Simulation summary

r²SCAN+D3(BJ)+SOC gives the sodium radium phosphide Na4RaP2 [R-3m, No. 166] (-2% strain applied along the [1-100] axis) a ΔE vs. the undeformed cell of 2.102 meV atom⁻¹ and a σ_uniaxial (tensile > 0) of -1.342 GPa.

GFN1-xTB (tight binding) gives cubic boron monoarsenide (+1.12% shear, axes [110] and [001]) a ΔE vs. the undeformed cell of 0.792 meV atom⁻¹ and a τ of 1.724 GPa.

r2SCAN meta-GGA predicts that trigonal lithium metaniobate ((0001)-plane biaxial strain: +2%, cell clamped out of plane) has a ΔE vs. the undeformed cell of 6.614 meV atom⁻¹ and an average in-plane stress (σ_xx + σ_yy)/2 (tensile > 0) of 4.726 GPa.

GGA-PBEsol predicts that Ga3AlN4 [I-42m] (-1.2% biaxial strain in the (001) plane) has a ΔE vs. the undeformed cell of 2.775 meV atom⁻¹ and an average in-plane stress (σ_xx + σ_yy)/2 (tensile > 0) of -3.292 GPa.

PET-MAD-S 1.6 (machine-learned potential) gives Cs5F4Cl [C2/m, No. 12] (+2.25% shear, axes [100] and [010]) a ΔE vs. the undeformed cell of 0.771 meV atom⁻¹ and a τ of 0.356 GPa.

GGA-PBEsol gives Bi4Se3O4 [Amm2, No. 38] ((010)-plane biaxial strain: -3.6%, cell clamped out of plane) a ΔE vs. the undeformed cell of 30.43 meV atom⁻¹ and an average in-plane stress (σ_xx + σ_yy)/2 (tensile > 0) of -7.631 GPa.

PET-OMAD-S (machine-learned potential) gives ordered ZnSe0.125Te0.875 [P3m1, No. 156] ((10-10)-plane biaxial strain: -1%) a ΔE vs. the undeformed cell of 1.543 meV atom⁻¹ and an average in-plane stress (σ_xx + σ_yy)/2 (tensile > 0) of -0.920 GPa.

GGA-PBEsol predicts that B2NAs [P-4m2] (-0.8% uniaxial strain along [001]) has a ΔE vs. the undeformed cell of 0.793 meV atom⁻¹ and a σ_uniaxial (tensile > 0) of -3.209 GPa.

PET-OMAD-S (machine-learned potential) predicts that RbCa2Cl5 [Immm] (+1.2% shear strain between [010] and [100]) has a ΔE vs. the undeformed cell of 0.094 meV atom⁻¹ and a τ of 0.095 GPa.

TM gives LaNbO4 [I41/a] (+0.8% biaxial strain in the (001) plane) a ΔE vs. the undeformed cell of 1.149 meV atom⁻¹ and an average in-plane stress (σ_xx + σ_yy)/2 (tensile > 0) of 1.933 GPa.

GGA-PBEsol predicts that ordered AlSb0.6As0.4 [Cm, No. 8] ((001)-plane biaxial strain: +0.75%) has a ΔE vs. the undeformed cell of 0.957 meV atom⁻¹ and an average in-plane stress (σ_xx + σ_yy)/2 (tensile > 0) of 0.767 GPa.

r2SCAN meta-GGA gives indium orthotantalate [Cmmm, No. 65] ((001)-plane biaxial strain: +1.5%) a ΔE vs. the undeformed cell of 5.353 meV atom⁻¹ and an average in-plane stress (σ_xx + σ_yy)/2 (tensile > 0) of 4.887 GPa.

PET-OMat-S (machine-learned potential) predicts that CsRbH2S2 [Pm, No. 6] ((100)-plane biaxial strain: +1.5%) has a ΔE vs. the undeformed cell of 0.766 meV atom⁻¹ and an average in-plane stress (σ_xx + σ_yy)/2 (tensile > 0) of 0.271 GPa.

MACE-MPA-0 (machine-learned potential) gives zinc monosulfide [P3m1, No. 156] ((11-20)-plane biaxial strain: -2%) a ΔE vs. the undeformed cell of 6.460 meV atom⁻¹ and an average in-plane stress (σ_xx + σ_yy)/2 (tensile > 0) of -2.570 GPa.

GGA-PBEsol predicts that rock-salt aluminium nitride (uniaxial ε_[111] = +1.6%, ε_⊥ = 0) has a ΔE vs. the undeformed cell of 4.349 meV atom⁻¹ and a σ_uniaxial (tensile > 0) of 10.54 GPa.

PET-OMat-S (machine-learned potential) predicts that the Ta-V-Pt compound TaVPt6 [Cmmm, No. 65] ((001)-plane biaxial strain: +2.4%, cell clamped out of plane) has a ΔE vs. the undeformed cell of 29.46 meV atom⁻¹ and an average in-plane stress (σ_xx + σ_yy)/2 (tensile > 0) of 11.93 GPa.

CHGNet 0.3.0 (machine-learned potential) gives GeCu2O4 [Fddd, No. 70] ((110)-plane biaxial strain: -1%) a ΔE vs. the undeformed cell of 0.595 meV atom⁻¹ and an average in-plane stress (σ_xx + σ_yy)/2 (tensile > 0) of -0.757 GPa.

DFT-LDA gives the sodium silver zirconium selenide NaAg3ZrSe4 [P-43m, No. 215] ((111)-plane biaxial strain: +2%) a ΔE vs. the undeformed cell of 2.224 meV atom⁻¹ and an average in-plane stress (σ_xx + σ_yy)/2 (tensile > 0) of 0.690 GPa.

PET-OMAD-S (machine-learned potential) gives Cd2Zn4S3Se3 [P3m1, No. 156] ((10-10)-plane biaxial strain: -0.5%) a ΔE vs. the undeformed cell of 0.386 meV atom⁻¹ and an average in-plane stress (σ_xx + σ_yy)/2 (tensile > 0) of -0.544 GPa.

HSE06 hybrid DFT gives ordered Ge0.25Sn0.625Si0.125 [Cmm2, No. 35] ((001)-plane biaxial strain: -1.5%) a ΔE vs. the undeformed cell of 4.242 meV atom⁻¹ and an average in-plane stress (σ_xx + σ_yy)/2 (tensile > 0) of -1.522 GPa.

PET-MAD-S 1.6 (machine-learned potential) gives the barium indium oxide Ba3In2O6 [I4/mmm, No. 139] (+4.5% shear, axes [110] and [001]) a ΔE vs. the undeformed cell of 4.758 meV atom⁻¹ and a τ of 1.951 GPa.

GGA-PBEsol predicts that HfAuAl [F-43m] (-0.5% biaxial strain in the (001) plane) has a ΔE vs. the undeformed cell of 0.684 meV atom⁻¹ and an average in-plane stress (σ_xx + σ_yy)/2 (tensile > 0) of -1.007 GPa.

PET-MAD-S 1.6 (machine-learned potential) gives CdZnSi2As4 [I-4, No. 82] ((100)-plane biaxial strain: +1%) a ΔE vs. the undeformed cell of 1.400 meV atom⁻¹ and an average in-plane stress (σ_xx + σ_yy)/2 (tensile > 0) of 0.971 GPa.

GGA-PBEsol gives HfZrSi2O8 [I-4, No. 82] ((001)-plane biaxial strain: +1.2%) a ΔE vs. the undeformed cell of 4.283 meV atom⁻¹ and an average in-plane stress (σ_xx + σ_yy)/2 (tensile > 0) of 5.801 GPa.